{"formula": "PhSH adsorbed on amorphous SiO2 with 4.1 OH per nm²", "case": "molecular adsorption, coverage 0.69 nm⁻²", "xc": "r2SCAN+rVV10", "remark": "one small patch, and a learned potential made the glass; the surface is metastable, as it has a lower form", "d_min(H···S) for O-H···S hydrogen bonds donated by the surface [Å]": 2.16, "largest S-C bond length change upon adsorption [Å]": 0.012}